Formula, System, Functional, Remark, Shortest Pt–Pt bond [Å], Longest Pt–Pt bond length [Å], d(Pt–B_ads) [Å]
bare (111)-oriented platinum surface, "surface Pt atom (bonded to 9 Pt, and to B of the adsorbate; 0.1 Å above the adsorbate-free surface's top heavy atom; one of 2 alike) beside the adsorbed product of the step BCl3 → BCl2* + Cl*, surface coverage 0.94 nm⁻²", r2SCAN+rVV10, the program warned about the relaxation's electronic state; the product may have lower forms, 2.70, 2.89, 2.10